Simulation summary

N substituting for Se in CdGaSbSe in R3m was studied in HSE06 hybrid DFT, where its (0/-) defect level above the top of the valence band equals 0.03 eV and its (0/-) defect level below the bottom of the conduction band equals 0.94 eV.

Within r2SCAN+rVV10 with HSE06 band edges, N substituting for S in GeSiS₃ in P2₁/c (4e site (0.22, 0.53, 0.44)) is found to have an unpaired-spin count for q = +1 of 0.00, an unpaired-spin count for q = 0 of 1 and an unpaired-spin count for q = -1 of 0.00.

F substituting for O in Pb₅Ti₅O₁₄ in P1 (Wyckoff site 1a, x = 0.42, y = 0.78, z = 0.89) was studied in HSE06 hybrid DFT (remark: further charges may be stable), where its (+/0) defect level above the top of the valence band equals 0.97 eV and its (+/0) defect level below the bottom of the conduction band equals 0.41 eV.

Within r2SCAN+rVV10 with HSE06 band edges, Li on Hg's site in HgGa4As4Se in R3m (in the growth that favours it most) is found to have an E_form (EF at midgap) of 0.42 eV.

Within r2SCAN meta-GGA, the (110) surface of Sr2Ag2Sn in C2/c (ending in 2 Sr over Ag and, on the other side, ending in Ag over Sr) is found to have a γ_avg of 0.80 J m⁻² and a mean surface stress (fxx + fyy)/2 (tension positive) of 0.5 N/m.

A (104̄)-oriented surface of Ba₂GeTe₂Se₂ in P2₁/m (Ba₀.₅Te₀.₅ (out of Ba₂GeTe₂Se₂) termination above half a plane of Ba₂GeTe₂Se₂, Ba₁.₅GeTe₁.₅Se₂ (out of Ba₂GeTe₂Se₂) and Ba₂GeTe₂Se₂) was studied in r2SCAN+rVV10, where its E_surf equals 0.47 J m⁻².

A (0001)-oriented surface of Y₆IrO₁₂ in R3̄ (3 O termination above 3 O and 3 Y, from the bulk band edges) was studied in r2SCAN meta-GGA, where its E_vac − E_CBM equals 4.99 eV.

A random substitutional alloy of InₓAl₁₋ₓP (x = 0.892) in F4̄3m was studied in HSE06 hybrid DFT, where its calculated bandgap energy equals 1.67 eV.

The In–Ti antisite pair in InTi₄N₃ in P6₃/mmc (charge: 0) was studied in r2SCAN meta-GGA, where its formation energy of a close antisite pair equals 4.11 eV.

A complex of Sn substituting for Hf and a missing Hf atom in monoclinic HfO₂ in P2₁/c was studied in HSE06 hybrid DFT (remark: the host may rearrange around Sn_Hf–v_Hf(0); the host may rearrange around Sn_Hf–v_Hf(-1); Sn_Hf–v_Hf can rearrange into a lower defect), where its (0/-) defect level above the top of the valence band equals 1.14 eV and its (0/-) defect level below the bottom of the conduction band equals 4.54 eV.

A (101̄1)-oriented surface of Ba₂LaFe₃O₉ in P3̄m1 (FeO₂ termination above LaO, FeO₂ and BaO, from the bulk band edges) was studied in r2SCAN meta-GGA, where its E_vac − E_CBM equals 4.41 eV.

The (10-1) surface of BiIn3S6 in P21/m (ending in S over In and S) was studied in r2SCAN+rVV10, where its energy of the lowest unoccupied surface state below the CBM equals 0.36 eV and its directionally averaged tensile surface stress equals 0.6 N/m.